Simulation summary

bare Cu(111) versus bare amorphous HfO2, initial uptake of tetrakis(tert-butoxo)hafnium with no inhibitor, precursor at 10 Pa
functional: transition-state theory on r2SCAN+rVV10 (no better than guessing on published processes)
remark: this method missed its lab check on sticking probabilities; first steps on ideal surfaces, not a film's selectivity; one patch of a glass that a learned potential made; this approach missed its lab check on selectivity; uptake on bare HfO2 may be too high
base-10 logarithm of the ratio of the uptake rate on Cu(111) to that on bare HfO2 at 150 °C: 0.0
base-10 logarithm of the ratio of the uptake rate on Cu(111) to that on bare HfO2 at 250 °C: -1.0